First-principles data

Within r²SCAN+rVV10, a (1 0 2)-oriented tetragonal ordered CdTe$_{0.25}$Se$_{0.5}$S$_{0.25}$ surface (space group I$\bar{4}$2m) is found to have an ionization potential of 5.87 eV.
a (10$\bar{1}$1)-oriented trigonal BaMg$_2$Sb$_2$ surface (space group P$\bar{3}$m1) was studied in r2SCAN, where its ionization potential equals 3.90 eV.
a (0 1 0)-oriented monoclinic SF$_6$ surface was studied in r²SCAN+rVV10, where its ionization potential equals 10.60 eV.
Within r2SCAN, a (2 1 1)-oriented cubic perovskite SrSiO$_3$ surface is found to have an ionization potential of 6.03 eV.
In the lab, AlN (P63mc) shows an ionisation energy of 9.5 eV (air-exposed epitaxial film, unchanged after sputter and anneal, synchrotron ARUPS). a (1 1 0)-oriented zinc-blende AlN surface was studied in r²SCAN+rVV10, where its ionization potential equals 5.85 eV.
a (0 0 1)-oriented anti-Ruddlesden–Popper Ca$_4$Bi$_2$O surface was studied in r2SCAN, where its ionization potential equals 3.72 eV.
a (1 1 0)-oriented tetragonal Ga$_2$Te$_5$ surface (space group I4/m) was studied in r²SCAN+rVV10, where its ionization potential equals 5.17 eV.
a (1 0 0)-oriented orthorhombic Cd$_2$ZnTe$_2$Se surface (space group Cmc2$_1$) was studied in r²SCAN+rVV10, where its ionization potential equals 5.67 eV.
a (2 0 $\bar{1}$)-oriented monoclinic Zr$_2$ON$_2$ surface (space group C2/m) was studied in r2SCAN, where its ionization potential equals 6.14 eV.
a (11$\bar{2}$0)-oriented rhombohedral ordered Cd$_{0.8}$Zn$_{0.2}$S surface (space group R3m) was studied in r²SCAN+rVV10, where its ionization potential equals 6.28 eV.
a (1 0 0)-oriented orthorhombic CoTeO$_3$ surface (space group Pbca) was studied in r2SCAN, where its ionization potential equals 5.11 eV.
a (0 1 0)-oriented monoclinic ordered Sc$_{0.25}$Al$_{0.75}$N surface (space group Cm) was studied in r2SCAN, where its ionization potential equals 5.01 eV.
Within r2SCAN, a (0 0 1)-oriented triclinic K$_2$NaH$_2$IO$_6$·4H$_2$O surface (space group P$\bar{1}$) is found to have an ionization potential of 5.60 eV.
a (0 1 $\bar{1}$)-oriented triclinic Na$_6$Zn(SO$_4$)$_4$·2H$_2$O surface (space group P$\bar{1}$) was studied in r²SCAN+rVV10, where its ionization potential equals 7.28 eV.
The (010) surface of MgSiAsP (space group Cc) was studied in r²SCAN+rVV10, where its ionization potential equals 5.61 eV.
a (1 0 0)-oriented cubic HfV$_2$O$_7$ surface (space group Pa$\bar{3}$) was studied in r²SCAN+U, where its ionization potential equals 8.79 eV.
a (0 0 1)-oriented tetragonal LiAl$_3$P$_2$Se$_2$ surface (space group P$\bar{4}$m2) was studied in r2SCAN, where its ionization potential equals 4.12 eV.
Within r²SCAN+rVV10, a (0 0 1)-oriented orthorhombic KSn$_3$As$_3$ surface (space group Pnma) is found to have an ionization potential of 3.43 eV.
Within r2SCAN, the (100) surface of NaTl2InF6 (space group Fm-3m) is found to have an ionization potential of 7.22 eV.
Within r²SCAN+rVV10, a (11$\bar{2}$0)-oriented rhombohedral HgInAsSe surface (space group R3m) is found to have an ionization potential of 5.38 eV.
a (1 0 0)-oriented B1 KH surface was studied in r2SCAN, where its ionization potential equals 4.07 eV.
a (1 $\bar{1}$ 0)-oriented triclinic P$_4$S$_{10}$ surface (space group P$\bar{1}$) was studied in r²SCAN+D4, where its ionization potential equals 6.65 eV.
Within r2SCAN, the (110) surface of CaMnSi2O6 (space group C2/c) is found to have an ionization potential of 5.29 eV.
When SiO2 (amorphous) is measured, the ionisation energy is 9.4 eV. Within r2SCAN, the (01$\bar{1}$1) facet of quartz (SiO$_2$) (space group P3$_2$21) is found to have an ionization potential of 8.31 eV.
a (0 1 1)-oriented monoclinic LiBH$_3$ surface (space group P2$_1$/c) was studied in r²SCAN+rVV10, where its ionization potential equals 6.43 eV.
Within r²SCAN+rVV10, a (0001)-oriented rhombohedral GeI$_3$ surface (space group R$\bar{3}$) is found to have an ionization potential of 6.68 eV.
a (0001)-oriented trigonal Al$_2$CS surface (space group P$\bar{3}$m1) was studied in r2SCAN, where its ionization potential equals 5.84 eV.
Within r²SCAN+rVV10, a (0 0 1)-oriented orthorhombic K$_2$MoS$_4$ surface (space group Pnma) is found to have an ionization potential of 5.21 eV.
Within r2SCAN, a (11$\bar{2}$8)-oriented hexagonal Ca$_2$ZnGe$_3$ surface (space group P6$_3$/mmc) is found to have an ionization potential of 3.77 eV.
The (0001) surface of InGeTe3 (space group R-3) was studied in r²SCAN+rVV10, where its ionization potential equals 5.53 eV.
The (102) surface of YZnAsO (space group P4/nmm) was studied in r²SCAN+rVV10, where its ionization potential equals 3.91 eV.
Within r²SCAN+U, a (2$\bar{1}$$\bar{1}$3)-oriented rhombohedral FeInF$_6$ surface (space group R$\bar{3}$) is found to have an ionization potential of 9.49 eV.